{"compound": "(010)-oriented monoclinic intermetallic Sr₂Au₃Ag surface", "space_group": "Cm", "system": "d_slab = 9.4 Å", "method": "HSE06", "density of states N(E) averaged over approximately EF ± 0.2 eV [states/eV per atom]": 0.340}